First-principles data

| compound | case | theory | remark | standard deviation of the site-dependent formation energy for the charge state q = -1 [eV] | standard deviation of the site-dependent formation energy for the charge state q = -2 [eV] |
|---|---|---|---|---|---|
| O_i defect in amorphous In-Zn oxide, cation ratio In:Zn = 1:1 | Fermi level at the conduction band minimum, against ½O2 | HSE06 (relaxed in HSE06) | a learned potential made the glass; not checked against measurements, and a related check on crystals missed | 0.16 | 0.25 |